Calculated properties

monoclinic C6CoK3N6 | r2SCAN shifted to the HSE06 gap | refractive index at long wavelengths 1.59 | electronic permittivity 2.54 | refractive index at 589 nm 1.61 | birefringence at long wavelengths 0.013 | birefringence at 589 nm 0.013 | Abbe number 51